First-principles data

crystal & case & method & result \\
\hline
the gas-phase ligand exchange Nb(CH3)2F3 + Al(CH3)3 → Nb(CH3)3F2 + Al(CH3)2F & - & ωB97X-D3(BJ) & distance between the newly bonded Nb and C atoms in the first product 2.13 angstrom; Mayer's bond order for the new niobium-carbon bond in the first-listed product 1.11; Nb Hirshfeld charge (first product) 0.90 e; length of the new aluminum–fluorine bond in the second reaction product 1.67 angstrom; Mayer bond order of the second product's new aluminum–fluorine bond 1.06; Hirshfeld charge on Al in the second product 0.65 e \\
gaseous Nb(CF3)Cl4⁺ & doublet, cation of: tetrachloro(trifluoromethyl)niobium & ωB97X-D3(BJ) & interatomic distance d(Nb-C) 2.961 angstrom; Nb(center)–Cl(ligand) distance 2.198 angstrom; minimum C-Nb-Cl angle 75 °; largest ∠C–Nb–Cl 180 °; smallest angle subtended at niobium by two bonded chlorine atoms 104 °; max. bond angle Cl-Nb-Cl 114 ° \\